{"compound": "Ti2CGe", "space_group": "R-3m", "system": "neutral C interstitial, 28-atom cell", "method": "rMS-RPBEl", "mean density of states in a window of roughly ±0.4 eV centred on EF [states/eV per atom]": 0.497}
{"compound": "orthorhombic RuCo5Al6", "space_group": "Cmmm, No. 65", "method": "PBEsol", "mean density of states in a window of roughly ±0.4 eV centred on EF [states/eV per atom]": 0.364, "Voigt–Reuss–Hill shear modulus [GPa]": 130.6, "modulus of elasticity (Hill average) [GPa]": 321.1, "ν_VRH": 0.230, "longitudinal sound speed in the polycrystalline material [km/s]": 7.479, "polycrystalline transverse sound velocity [km/s]": 4.432}
{"compound": "monoclinic NbW3Co4Ge4", "space_group": "Pm, No. 6", "method": "LDA", "mean density of states in a window of roughly ±0.4 eV centred on EF [states/eV per atom]": 0.700}
{"compound": "monoclinic ZrCu7Al5", "space_group": "Cm, No. 8", "method": "PBEsol", "mean density of states in a window of roughly ±0.4 eV centred on EF [states/eV per atom]": 0.298}
{"compound": "orthorhombic Ir5In3", "space_group": "Cmmm, No. 65", "system": "zinc substitutional on indium (Zn_In) (next to 2 In and 10 Ir), 16.7% Zn doping", "method": "LDA", "mean density of states in a window of roughly ±0.4 eV centred on EF [states/eV per atom]": 0.965}
{"compound": "hexagonal Sc3Ir2NiSn3", "space_group": "P-62m, No. 189", "method": "vdW-DF-cx", "remark": "doubtful", "mean density of states in a window of roughly ±0.4 eV centred on EF [states/eV per atom]": 0.319}
{"compound": "tetragonal MgSc2Au", "space_group": "P4/mmm, No. 123", "system": "manganese substitutional on magnesium (Mn_Mg), 1/8 substitution", "method": "PBEsol", "mean density of states in a window of roughly ±0.4 eV centred on EF [states/eV per atom]": 0.737}
{"compound": "tetragonal TiNi4P2", "space_group": "P42/mnm, No. 136", "system": "tellurium substitutional on phosphorus (Te_P), 1/8 substitution", "method": "BEEF-vdW", "mean density of states in a window of roughly ±0.4 eV centred on EF [states/eV per atom]": 0.804}
{"compound": "B2 PdCu", "system": "tungsten substitutional on copper (W_Cu), 1/16 substitution", "method": "r2SCAN+SOC", "mean density of states in a window of roughly ±0.4 eV centred on EF [states/eV per atom]": 0.400}
{"compound": "cubic AuInSn", "space_group": "F-43m, No. 216", "method": "rMGGAC", "remark": "doubtful", "mean density of states in a window of roughly ±0.4 eV centred on EF [states/eV per atom]": 0.359}
{"compound": "orthorhombic CuBiO3", "space_group": "Pnma, No. 62", "method": "vdW-DF-cx", "mean density of states in a window of roughly ±0.4 eV centred on EF [states/eV per atom]": 0.454}
{"compound": "orthorhombic Sc5Ga2Sn", "space_group": "Fmmm, No. 69", "system": "neutral tin vacancy (V_Sn), calculated in a cell of 32 atoms", "method": "r2SCAN", "mean density of states in a window of roughly ±0.4 eV centred on EF [states/eV per atom]": 1.018}
{"compound": "La2Pd2Bi", "space_group": "P4/mbm", "method": "r2SCAN+SOC", "mean density of states in a window of roughly ±0.4 eV centred on EF [states/eV per atom]": 0.573}
{"compound": "orthorhombic Zr3Pt3ZnGa2", "space_group": "Amm2, No. 38", "method": "PBEsol", "mean density of states in a window of roughly ±0.4 eV centred on EF [states/eV per atom]": 0.457}
{"compound": "orthorhombic Fe2Pt", "space_group": "Pnma, No. 62", "method": "HISS", "mean density of states in a window of roughly ±0.4 eV centred on EF [states/eV per atom]": 0.323, "electron spin polarization in an energy window around EF [%]": -30.92, "largest single-site spin moment (m_max) [μ_B]": 3.367}
{"compound": "tetragonal MoNi2Cu", "space_group": "P4/mmm, No. 123", "system": "aluminum substitutional on nickel (Al_Ni), 1/16 substitution", "method": "r2SCAN", "mean density of states in a window of roughly ±0.4 eV centred on EF [states/eV per atom]": 0.698}
{"compound": "trigonal Hf2Nb4CN5", "space_group": "P3m1, No. 156", "system": "neutral hafnium vacancy (V_Hf) (next to 6 N), calculated in a cell of 48 atoms", "method": "HSE06", "mean density of states in a window of roughly ±0.4 eV centred on EF [states/eV per atom]": 0.172}
{"compound": "monoclinic Pt3Cu2Al10", "space_group": "C2/m, No. 12", "system": "neutral antisite platinum on the aluminum sublattice (Pt_Al) (site 1 of 5), calculated in a cell of 45 atoms", "method": "HISS", "mean density of states in a window of roughly ±0.4 eV centred on EF [states/eV per atom]": 0.306}
{"compound": "monoclinic Ga6N5Sb", "space_group": "Pm, No. 6", "system": "neutral interstitial copper (Cu_i), calculated in a cell of 24 atoms", "method": "SOGGA", "mean density of states in a window of roughly ±0.4 eV centred on EF [states/eV per atom]": 0.104}
{"compound": "tetragonal TaMn3Ni12", "space_group": "P4/mmm, No. 123", "system": "iron substitutional on nickel (Fe_Ni) (site 3 of 5), 8.33% Fe doping", "method": "r2SCAN", "mean density of states in a window of roughly ±0.4 eV centred on EF [states/eV per atom]": 0.608, "electron spin polarization in an energy window around EF [%]": -26.18, "total spin magnetic moment of the cell [μ_B]": 17.99, "largest single-site spin moment (m_max) [μ_B]": 3.678}
{"compound": "orthorhombic Ca2IrRhGe4", "space_group": "Amm2, No. 38", "system": "bismuth substitutional on germanium (Bi_Ge) (next to 1 Ge, 2 Ir and 1 Rh), 1/16 substitution", "method": "HSE06", "mean density of states in a window of roughly ±0.4 eV centred on EF [states/eV per atom]": 0.342}
{"compound": "cubic Mn8N", "space_group": "Fm-3m, No. 225", "system": "oxygen substitutional on nitrogen (O_N), 1/4 substitution", "method": "r2SCAN", "remark": "doubtful: the cells may be in different spin or electronic states, so their differences needn't come from the stated change", "mean density of states in a window of roughly ±0.4 eV centred on EF [states/eV per atom]": 0.730, "electron spin polarization in an energy window around EF [%]": 6.02, "total spin magnetic moment of the cell [μ_B]": 10.85, "largest single-site spin moment (m_max) [μ_B]": 3.667}
{"compound": "hexagonal CaBSi", "space_group": "P-6m2, No. 187", "system": "carbon substitutional on boron (C_B), 12.5% C doping", "method": "rev-vdW-DF2", "mean density of states in a window of roughly ±0.4 eV centred on EF [states/eV per atom]": 0.332}
{"compound": "trigonal Y3AsTe2", "space_group": "P-3m1, No. 164", "method": "vdW-DF3-opt1", "mean density of states in a window of roughly ±0.4 eV centred on EF [states/eV per atom]": 0.506}